Simulation summary

With r²SCAN+rVV10, we obtain for tetragonal CdAs<sub>4</sub> (space group #92) an E<sub>f</sub> of -0.08 eV/atom. Calculations on Hf3Sn5S12 (space group R-3m) with r²SCAN+rVV10 yield an E<sub>f</sub> of -0.99 eV/atom. With DFT (r2SCAN), we obtain for orthorhombic Ag<sub>2</sub>Ru<sub>3</sub>Te<sub>7</sub> (space group #31) an E<sub>f</sub> of -0.25 eV/atom. With r²SCAN0, we obtain for orthorhombic Y<sub>2</sub>ZrO<sub>5</sub> (space group #63) an E<sub>f</sub> of -3.87 eV/atom. Calculations on PbPt3O6 (space group Cmmm) with DFT (r2SCAN) yield an E<sub>f</sub> of -0.72 eV/atom. Calculations on Ti2NbCN2 (space group P63mc) with DFT (r2SCAN) yield an E<sub>f</sub> of -1.46 eV/atom. With r²SCAN+U, we obtain for orthorhombic NiMnO<sub>3</sub> (space group #62) an E<sub>f</sub> of -1.49 eV/atom. With DFT (r2SCAN), we obtain for Li3Rh2 (space group P63/mmc) an E<sub>f</sub> of -0.14 eV/atom. With hybrid DFT (HSE06), we obtain for AlAs2AuLi2 (space group I-42d) an E<sub>f</sub> of -0.58 eV/atom. With DFT (r2SCAN), we obtain for trigonal Pb<sub>2</sub>Bi (space group #164) an E<sub>f</sub> of 0.08 eV/atom. Calculations on tetragonal Na<sub>2</sub>InIrS<sub>4</sub> (space group #91) with DFT (r2SCAN) yield an E<sub>f</sub> of -0.97 eV/atom. With r²SCAN+D4, we obtain for monoclinic Sb<sub>4</sub>O<sub>5</sub>F<sub>2</sub> (space group #14) an E<sub>f</sub> of -1.67 eV/atom. Calculations on orthorhombic Sr<sub>2</sub>In (space group #62) with DFT (r2SCAN) yield an E<sub>f</sub> of -0.42 eV/atom. With r²SCAN+rVV10, we obtain for monoclinic Y<sub>2</sub>HfGeTe<sub>6</sub> (space group #12) an E<sub>f</sub> of -1.08 eV/atom. With DFT (r2SCAN), we obtain for orthorhombic Hf<sub>3</sub>InN (space group #63) an E<sub>f</sub> of -0.96 eV/atom. Calculations on KFeOS (space group Cmcm) with DFT (r2SCAN) yield an E<sub>f</sub> of -1.45 eV/atom.